Calculated properties

Compound  Symmetry  Case  Functional  Result
zincblende BeS  F$\bar{4}$3m  -1% biaxial strain in the (111) plane  optPBE-vdW  E(ε) − E(0) 2.170 meV per atom; mean in-plane stress (negative in compression) -2.345 GPa
ordered Mg$_{0.4}$Zn$_{0.6}$S$_{0.2}$Se$_{0.8}$  R3m  -1.6% biaxial strain in the (10-10) plane  r2SCAN+D3(BJ)  E(ε) − E(0) 3.921 meV per atom; mean in-plane stress (negative in compression) -1.719 GPa
InGaS2Se  Cm  +0.75% biaxial strain in the (001) plane  PBEsol  E(ε) − E(0) 0.515 meV per atom; mean in-plane stress (negative in compression) 0.448 GPa
ordered Hg$_{0.5}$Mg$_{0.5}$Se  Pmc2$_1$  +2.4% biaxial strain in the (001) plane  PBEsol  E(ε) − E(0) 7.418 meV per atom; mean in-plane stress (negative in compression) 1.774 GPa
wurtzite GaN  P6$_3$mc  -2.4% uniaxial strain along [1-100]  PBEsol  E(ε) − E(0) 6.008 meV per atom; σ (uniaxial, tension positive) -6.918 GPa
Sn$_4$TiS$_4$Se$_6$  P3m1  +0.75% biaxial strain in the (0001) plane  r2SCAN+D3(BJ)  E(ε) − E(0) 1.242 meV per atom; mean in-plane stress (negative in compression) 1.076 GPa
GeS2  I-42d  +3% biaxial strain in the (001) plane, other dimensions held  PBEsol  E(ε) − E(0) 3.413 meV per atom; mean in-plane stress (negative in compression) 1.036 GPa
TlScF6  R-3  +2.4% uniaxial strain along [0001]  WC  E(ε) − E(0) 1.295 meV per atom; σ (uniaxial, tension positive) 0.807 GPa